Simulation summary

Crystal	Symmetry	Case	Method	Remark	Result
Sc3InHf2N6	Pm	neutral B interstitial, 24-atom cell	HISS	-	density of states within about 0.4 eV of the Fermi energy 0.122 states/eV per atom
BaPdP	No. 198	neutral P monovacancy (V_P), 24-atom simulation cell	GGA-PBEsol	-	density of states within about 0.4 eV of the Fermi energy 0.460 states/eV per atom
SrAgIn2	No. 63	neutral Sr monovacancy (V_Sr), 32-atom simulation cell	GGA-PBEsol	-	density of states within about 0.4 eV of the Fermi energy 0.415 states/eV per atom
Mo4Cr	I4/m	-	HSE06	-	density of states within about 0.4 eV of the Fermi energy 0.482 states/eV per atom
Y2Pt4Ge3Si	P-4m2	-	HSEsol	-	density of states within about 0.4 eV of the Fermi energy 0.385 states/eV per atom
NbRh3In2	P4/mmm	-	r²SCAN	-	density of states within about 0.4 eV of the Fermi energy 0.531 states/eV per atom; modulus of rigidity (Hill average) 72.93 GPa; E_Hill 193.8 GPa; second-order elastic constant C11 273.3 GPa; second-order elastic constant C12 131.8 GPa; second-order elastic constant C13 158.1 GPa
MoAl12	No. 204	Be atom occupying an Al lattice site (Be_Al), on 1 of 48 sublattice sites	r2SCAN+SOC	doubtful	density of states within about 0.4 eV of the Fermi energy 0.321 states/eV per atom
Cu2InFeSe4	I-42m	-	r²SCAN	-	density of states within about 0.4 eV of the Fermi energy 0.364 states/eV per atom; electron spin polarization in an energy window around EF -16.67 %; largest local magnetic moment (spin contribution) 3.590 Bohr magnetons
Zr2Ta2WC5	No. 8	-	HSEsol	-	density of states within about 0.4 eV of the Fermi energy 0.228 states/eV per atom
TiNiGe	No. 129	-	r²SCAN	-	density of states within about 0.4 eV of the Fermi energy 0.535 states/eV per atom
W4Ge3Si5	No. 38	-	r²SCAN	-	density of states within about 0.4 eV of the Fermi energy 0.144 states/eV per atom
Hf8Co4Cu3Rh	No. 139	-	r²SCAN	doubtful: the cells may be in different spin or electronic states, so their differences needn't come from the stated change	density of states within about 0.4 eV of the Fermi energy 0.667 states/eV per atom
Fe4PtPd3	No. 51	neutral Pd-on-Pt antisite (Pd_Pt), 32-atom simulation cell	GGA-PBEsol	-	density of states within about 0.4 eV of the Fermi energy 0.793 states/eV per atom; electron spin polarization in an energy window around EF -53.53 %; total magnetic moment per cell 51.29 Bohr magnetons; largest local magnetic moment (spin contribution) 2.940 Bohr magnetons
WMo4Ge10	No. 69	-	r²SCAN	-	density of states within about 0.4 eV of the Fermi energy 0.204 states/eV per atom
Sr2BiF2	No. 139	neutral Bi monovacancy (V_Bi), 25-atom simulation cell	HSE06	-	density of states within about 0.4 eV of the Fermi energy 0.204 states/eV per atom
4H-NbSe2	-	Si atom occupying a Se lattice site (Si_Se) (site 4 of 4), 3.12% Si substitution	MS-B86bl	doubtful: the cells may differ in a second way, such as a distortion that only some of them made, so their differences needn't come from the stated change	density of states within about 0.4 eV of the Fermi energy 0.628 states/eV per atom
InGa4P2Sb3	Cm	As substituting for Sb (next to 2 Ga and 2 In), 1 in 9	r²SCAN	doubtful: the average over energy may be far from the value at the Fermi level itself, and can even change the other way	density of states within about 0.4 eV of the Fermi energy 0.016 states/eV per atom
NbNi2	No. 139	neutral Nb monovacancy (V_Nb), 27-atom simulation cell	mBEEF	-	density of states within about 0.4 eV of the Fermi energy 0.814 states/eV per atom
MgGa5	No. 12	neutral interstitial B atom (B_i), 36-atom simulation cell	LDA	-	density of states within about 0.4 eV of the Fermi energy 0.359 states/eV per atom
Ta8Se3S	No. 107	-	mBEEF	-	density of states within about 0.4 eV of the Fermi energy 0.538 states/eV per atom
La3Ni7Cu2	No. 12	-	LDA	-	density of states within about 0.4 eV of the Fermi energy 0.668 states/eV per atom
Ca2La2Ir	No. 10	Pt atom occupying an Ir lattice site (Pt_Ir), on 1 of 6 sublattice sites	HSE06	-	density of states within about 0.4 eV of the Fermi energy 0.766 states/eV per atom
VMoC	No. 29	S atom occupying a C lattice site (S_C), on 1 of 8 sublattice sites	HSE06	-	density of states within about 0.4 eV of the Fermi energy 0.458 states/eV per atom
Zr5Ge4	No. 193	neutral interstitial H atom (H_i), 36-atom simulation cell	HSE06	-	density of states within about 0.4 eV of the Fermi energy 0.350 states/eV per atom